DFT results

Task: estimate the r2SCAN result for K2HfTe3O12 [R-3m].
Answer: Te 5p orbital occupancy per atom 1.2, centre of gravity of the occupied Te 5p states with respect to the top of the valence band -5.62 eV, O 2p orbital occupancy per atom 5.0 and centre of gravity of the occupied O 2p states with respect to the top of the valence band -2.25 eV